Simulation summary

NH$_3$* dissociation to NH$_2$* + H* on CH$_2$CHCH$_2$/Ir(111) with 1.9 CH$_2$CHCH$_2$ species/nm², 1.03 nm² cell by harmonic transition-state theory on RPBE//rev-vdW-DF2 -> log10 of the forward rate constant in s⁻¹ at 200 °C 1.5, log10 of the forward rate constant in s⁻¹ at 300 °C 3.5, log10 of the forward rate constant in s⁻¹ at 400 °C 4.8, log10 of the backward rate constant in site⁻¹ s⁻¹ at 300 °C and unit coverages 6.6